Formula  Space group  Case  Theory  Remark  Result
As6 B1 Ga5  Pm  -  PET-OMAD-S (machine-learned potential)  -  enthalpy of formation -0.18 eV atom⁻¹
titanium molybdenum germanide (Ti4Mo2Ge5)  C2/c  arsenic dopant on a germanium site (next to 2 Ge, 4 Mo and 5 Ti), on 1 of 20 sublattice sites  HSE06  -  DOS near E_F (about ±0.4 eV) 0.431 states/eV per atom
calcium niobium oxide (Ca2Nb3O8)  C2/m  neutral missing calcium atom, supercell size: 26 atoms  r2SCAN  -  DOS near E_F (about ±0.4 eV) 0.065 states/eV per atom
cesium manganese bromide (Cs2MnBr6)  Fm-3m  (111) surface plane, 12.2 Å thin film  TASK  -  magnetic moment per atom 0.33 Bohr magnetons per atom
intermetallic Pt3Ga  -  (101) slab, approximately 9 Å thick, with Pd on the outermost Pt sites  HSE06  -  work function Φ 4.88 eV
intermetallic IrRh  R-3m  neutral carbon in an interstitial position, supercell size: 32 atoms  LDA  -  DOS near E_F (about ±0.4 eV) 1.157 states/eV per atom
Np4 O3 S1  Pm-3m  -  LDA+U  -  maximum local spin moment 3.511 μ_B
intermetallic Ag5CuAl4  Pm  -  optPBE-vdW  -  DOS near E_F (about ±0.4 eV) 0.265 states/eV per atom
cadmium oxide (CdO)  -  (10-10) slab, with a thickness of about 13 Å  r2SCAN  -  electron affinity (EA) 5.28 eV
gold gallium selenide (AuGa2Se4)  P-42m  neutral antisite gallium on the gold sublattice, supercell size: 28 atoms  r2SCAN  -  DOS near E_F (about ±0.4 eV) 0.330 states/eV per atom
ordered Sr0.5Ca0.5Al2O4  Imm2  nitrogen dopant on an oxygen site (site 1 of 3), on 1 of 24 sublattice sites  r²SCAN+D3(BJ)  -  substitution energy E_sub 5.47 eV
As1 K1 O6 Se1  P312  (11-20) surface plane, 7.3 Å thin film  HSE06  -  valence band maximum below the vacuum level 8.40 eV
Al6 P5 Sb1  P3m1  zinc dopant on an aluminum site (site 5 of 6), x_Zn = 16.7%  HSE06  -  calculated E_gap (HOMO-LUMO) 0.000 eV
sodium silver fluoride (NaAgF2)  C2/m  (100) surface plane, 13.6 Å thin film  HSE06  -  γ_surf 0.17 J/m2
Cu2ZnSiSe4  Fmm2  -  HSE03  -  optical transition energy (median) 5.358 eV
GeS2  I-42d  In substituting for Ge, 1 in 16  LAK  doubtful: it includes the strain energy of another functional's geometry  substitution energy E_sub 0.68 eV